Compound  System  Method  Remark  Initial-state adsorption energy E_ads (negative values indicate binding) [eV]  net reaction energy including product desorption, relative to the separated reactants [eV]  Most favorable ΔEr among the sites examined, with reactants and products both at infinite separation [eV]  ΔE from separated reactants to adsorbed products, prior to desorption [eV]  Product desorption energy [eV]
a-InGaZnO4 surface, OH coverage 6.9 nm⁻²  etch step *Ga + *OH + HF(g) → *Ga-F + H2O(g) (HF turning OH into H2O, with its F going to Ga), in-plane supercell area: 1.16 nm2  r2SCAN+rVV10  not checked against measurements; one patch of a glass that a learned potential made; the surface is metastable, as it has a lower form  -0.91  -0.34  -0.39  -1.14  0.80